{"compound": "N_O with added H near the a-HfO2/a-In3GaZn2O8 interface", "system": "0.5 angstroms inside the In3GaZn2O8 (amorphous) from interface 1", "method": "HSE06", "remark": "one site in one model; a metastable level; the glass itself may hold the carrier; the passivant doesn't stay bonded at the defect; a nearby site is lower; a lower state of another sort isn't counted; includes a wider rearrangement of the stack; this method missed its lab check", "(+5/+4) charge transition level above the a-In3GaZn2O8 VBM [eV]": 1.31, "(+4/+3) charge transition level above the a-In3GaZn2O8 VBM [eV]": 1.90}
{"compound": "O interstitial near the amorphous Al2O3/amorphous In3GaZn2O8 interface", "system": "site in a-Al2O3 at 1.3 Å from interface no. 1, bound to 2 O in the +2 state and to 3 Al in the -2 state", "method": "HSE06", "remark": "one site in one model; includes a wider rearrangement of the stack; not converged with the cell's size; this method missed its lab check", "(+1/0) charge transition level above the a-In3GaZn2O8 VBM [eV]": 1.40, "trap depth below the conduction band of amorphous In3GaZn2O8, +1/0 transition [eV]": 0.86, "(+1/0) charge transition level above the a-Al2O3 VBM [eV]": 1.30, "trap depth below the conduction band of amorphous Al2O3, +1/0 transition [eV]": 4.14}